First-principles data

8H-SiC (space group P63mc) (at 5 GPa) was studied in DFT (PBEsol), where its lowest optical phonon at the zone centre (negative if imaginary) equals 109.9 cm⁻¹, its mean lattice thermal conductivity at 300 K equals 392.3 W/(m K), its lattice thermal conductivity across the c axis at 300 K equals 442.4 W/(m K), its lattice thermal conductivity along the c axis at 300 K equals 292.1 W/(m K) and its mean lattice thermal conductivity at 300 K with a single isotope of each element equals 448.7 W/(m K). Measurements on SiC (4H, P63mc) at ambient pressure find a thermal conductivity of 345 W/(m K) (single crystal, along c, 300 K, semi-insulating). Measurements on SiC (α, P63mc) at ambient pressure find a thermal conductivity of 490 W/(m K) (300 K) and a thermal conductivity of 490 W/(m K) (in the basal plane).

Within DFT (PBEsol), HgTe (space group F-43m) ((110) in-plane biaxial strain of +1.5%) is found to have a lowest optical phonon at the zone centre (negative if imaginary) of 102.8 cm⁻¹.

Within DFT (PBEsol), NiSiSr (space group P4/nmm) is found to have a lowest optical phonon at the zone centre (negative if imaginary) of 85.80 cm⁻¹, a resistivity from phonons at 300 K (in the basal plane) of 21.44 μΩ cm, a resistivity from phonons at 300 K (along c) of 28.02 μΩ cm, an electron-phonon coupling constant λ of 0.367 and an electrons' mean free path at 300 K of 7.132 nm.

Within HSE06 hybrid DFT, Cs4Sb2Zn (space group R-3m) (cell parameters taken from Fr4ZnSb2) is found to have a lowest optical phonon at the zone centre (negative if imaginary) of 20.35 cm⁻¹.

Within r2SCAN meta-GGA, L12 Al3Zr (P = 3 GPa) is found to have a lowest optical phonon at the zone centre (negative if imaginary) of 228.5 cm⁻¹.

Nb6PtSn (space group Pm-3) was studied in PET-MAD-S 1.6 (machine-learned potential), where its lowest optical phonon at the zone centre (negative if imaginary) equals 83.27 cm⁻¹.

Within r2SCAN meta-GGA, CuGa2Ir2Ti2V (space group P-4m2) is found to have a lowest optical phonon at the zone centre (negative if imaginary) of 82.04 cm⁻¹.

Ti2WNi (space group Fm-3m) (+0.5% uniaxial strain along [001]) was studied in EAM (force field), where its lowest optical phonon at the zone centre (negative if imaginary) equals 174.3 cm⁻¹.